Computed values

orthorhombic Ta3Mo (010) (space group Immm), 9.2 Å film / DFT (PBEsol) / density of states within about 0.2 eV of the Fermi level 1.065 states/eV per atom
rhombohedral PbSnSe2 (11-20) (space group R-3m), 4.3 Å film / HISS / computed smallest direct gap 2.047 eV